{"compound": "gas-phase ion-pair formation e⁻ + GaMe(SiMe3) → Ga(SiMe3)⁺ + CH3⁻ + e⁻", "method": "CCSD(T)//ωB97X-D3(BJ)", "remark": "not checked against measurements", "thermochemical threshold energy at 0 K [eV]": 8.31}